Crystal & Symmetry & Case & Theory & Remark & Enthalpy of formation [eV atom⁻¹] \\
\hline
SnGeIn$_{4}$Se$_{8}$ & R3m & - & DFT (PBEsol) & - & -0.38 \\
Sc$_{3}$SiSe$_{2}$ & C2/m & ordered C2/m structure & r2SCAN meta-GGA & - & -1.56 \\
Cu$_{9}$Zn$_{2}$ & C2/m & - & vdW-DF-cx & doubtful: it includes the strain energy of another functional's geometry & -0.08 \\
La$_{5}$Ag$_{4}$Sn & P4/mmm & - & PET-OMAD-S (machine-learned potential) & doubtful: it relaxed to a cell whose proportions differ from the given one's by over 8% & -0.45 \\
TiFe$_{2}$Ga & P4/mmm & - & rVV10 & - & -0.30 \\
Ba$_{2}$IrPtO$_{6}$ & P$\bar{3}$m1 & - & MS-PBEl & doubtful: it includes the strain energy of another functional's geometry & -1.45 \\
Nb$_{3}$PbO$_{6}$ & P6$_{3}$22 & - & MS-B86bl & doubtful: it includes the strain energy of another functional's geometry & -2.10 \\
Ag$_{2}$S$_{3}$ & R$\bar{3}$m & - & rVV10 & - & 0.08 \\
TaNi7 & P-6m2 & - & mBEEF & doubtful: it includes the strain energy of another functional's geometry & -0.09 \\
PtCu$_{2}$Al$_{3}$ & P4/mmm & - & LAK & doubtful: it includes the strain energy of another functional's geometry & -0.45 \\
PtCuGaZn & F$\bar{4}$3m & - & r2SCAN meta-GGA & - & -0.37 \\
Al$_{2}$H$_{2}$FBr$_{3}$ & P3m1 & - & PET-MAD-S 1.6+D3(BJ) (machine-learned potential) & - & -0.83 \\
CuSnO$_{2}$ & Imma & - & rVV10 & not the ground state & -0.95 \\
Cd$_{2}$Be$_{3}$Te$_{5}$ & I$\bar{4}$m2 & - & HSE06 hybrid DFT & - & -0.47 \\
Ti$_{5}$Mo$_{4}$Al & P4/mmm & - & BLYP & doubtful: it includes the strain energy of another functional's geometry & -0.16 \\
Pb$_{7}$Sn$_{2}$ & P$\bar{3}$1m & - & r2SCAN meta-GGA & - & 0.04 \\
TiW$_{2}$CrCo$_{8}$ & P3m1 & - & r2SCAN meta-GGA & - & 0.02 \\
Pb2HfZrF12 & C222 & - & r2SCAN meta-GGA & - & -3.58 \\
Hf$_{4}$CB & I4$_{1}$md & - & DFT (PBEsol) & - & -0.47 \\
Au$_{5}$Ag & P$\bar{6}$2m & - & AM05 & - & -0.02 \\
AgCuIn2 & P-6m2 & - & BEEF-vdW & - & 0.10 \\
TaPd$_{9}$Ga$_{2}$ & I4/mmm & I4/mmm-ordered, unlike-pair fraction 56% & PET-OMat-S (machine-learned potential) & - & -0.51 \\
Ba$_{2}$Cu$_{2}$AsSbF$_{2}$ & P4mm & - & SevenNet-l3i5 (machine-learned potential) & - & -1.72 \\
Cu$_{2}$SiS$_{2}$Te & Imm2 & - & DFT (PBEsol) & - & -0.34 \\
SnPt$_{3}$Se$_{8}$ & P$\bar{3}$m1 & - & rev-vdW-DF2 & - & -0.36 \\
Cd$_{2}$SSe & Pmmn & - & r2SCAN meta-GGA & - & -0.67 \\
B$_{2}$AsN & R3m & - & PET-MAD-S 1.6 (machine-learned potential) & - & -0.02 \\
Rb$_{2}$Au$_{2}$SeS$_{5}$ & C2 & - & BLYP & - & -0.58 \\
V$_{3}$Co & P6$_{3}$/mmc & - & RPA@r2SCAN & - & 0.10 \\
C6H9N3S2 & P21 & - & r2SCAN+D3(BJ) & - & -0.11 \\
HgCu$_{5}$ & Amm2 & - & RPA@r2SCAN & - & 0.07 \\
ScPd6Si2 & P-62m & - & HSE06 hybrid DFT & - & -0.80 \\